[HSE06+D3(BJ)//r2SCAN+rVV10] Co_6/SiO2(101) (α-cristobalite, 4.9 NH2 nm⁻²), lowest form found, unreacted with the surface (remark: the same calculation in r2SCAN+rVV10 missed its lab check; may include a change of the surface itself; rests on an intact structure that is metastable against reacting with the surface; the program warned about an electronic state; the surface is metastable, as it has a lower form): E_4 + E_2 − E_N (adsorbed clusters, N the total number of atoms) = 1.74 eV